Simulation summary

Formula  Method  Remark  Result
the reaction B2* → 2 B* on Ir(211)  r2SCAN+rVV10//rev-vdW-DF2  the same calculation in rev-vdW-DF2 missed its lab check; the saddle has no imaginary mode on a rigid slab; the barrier may be too low, as DFT didn't follow the whole path  transition-state energy relative to the adsorbed reactant 0.26 eV
the reaction CO* → C* + O* on Si-terminated Mo5Si3(110)  optB88-vdW//rev-vdW-DF2  the same calculation in rev-vdW-DF2 missed its lab check; the surface itself rearranges; a much lower path may exist  transition-state energy relative to the adsorbed reactant 1.98 eV; transition-state energy referenced to the vapor-phase reactant 0.37 eV